Calculated properties

We ran HSE06 on Be2SrF6 [P2] and found that its calculated bandgap energy is 9.81 eV.
We ran HSEsol on ScLuRb2Cl6 [P-3m1] and found that its mass per unit volume is 3.62 g/cc.
When YRb3Br6 [R3] is calculated with an optimally tuned hybrid (PBE-based, with a spin-orbit correction), the calculated optimally tuned hybrid-functional separation between the lowest direct gap and the fundamental gap is 0.00 eV.
When FeMnLa3S7 [P63] is calculated with r2SCAN, the formation energy from the elements is -1.89 eV atom⁻¹.
We ran r2SCAN on TcLiGe4 [I4/mcm] (spin-unpolarized) and found that its bulk elastic modulus is 69 GPa.
When VCo2Li3O6 [C2] is calculated with r2SCAN+U, the mass per unit volume is 4.43 g/cc and the energy relative to the most stable decomposition products is 108 meV/atom.
When TiH [Fm-3m] (compare: structure) is calculated with BEEF-vdW against the same structure, the E − E_ref in BEEF-vdW (ref: lower-energy structure in the trial report) is 46 meV/atom.
We ran r2SCAN on PbS2 [I4/mcm] and found that its formation energy from the elements is -0.40 eV atom⁻¹.
We ran r2SCAN on ZrNH [F-43m] and found that its formation energy from the elements is -1.29 eV atom⁻¹.
When RbNa3SnO3 [R-3] is calculated with HSE06, the calculated bandgap energy is 3.00 eV.
When norsethite-type BaMnC2O6 [R-3m] is calculated with r2SCAN, the average volume per atom is 12.8 Å^3/atom.
When HfEuO3 [Pnma] is calculated with PBE, the formation energy from the elements is -3.29 eV atom⁻¹.